First-principles data

α-cristobalite SiO2(101) terminated by 4.9 non-geminal single silanol groups per nm², reaction O-WF5* + H2O + H2O → O-WF4(OH)* + HF + H2O (co-reactant's ligand exchange; following O-H* + WF6 → O-WF5* + HF; the grafted W is bonded to one O of the surface), slab model with a 1.63 nm² lateral cell by rev-vdW-DF2//r2SCAN+rVV10 (remark: r2SCAN+rVV10 missed its lab check on barriers) → E_a from the adsorbed state 0.88 eV, E_TS − E(separated reactants) -0.44 eV, reverse barrier from the adsorbed products 0.87 eV, overall reaction barrier, maximum energy rise from any state to a subsequent state, including product desorption 1.38 eV
Si(100)-(2×1):H, one H per surface dimer atom, reaction Si-H* + HfCp(NMe2)3 → Si-NMe2* + HfH(C5H5)(NMe2)2 (ligand's swap with surface hydrogen), slab model with a 1.18 nm² lateral cell by RPBE//r2SCAN+rVV10 (remark: not checked against measurements; a lower path may exist) → E_a from the adsorbed state 1.91 eV, E_TS − E(separated reactants) 2.44 eV, reverse barrier from the adsorbed products 1.21 eV, overall reaction barrier, maximum energy rise from any state to a subsequent state, including product desorption 2.44 eV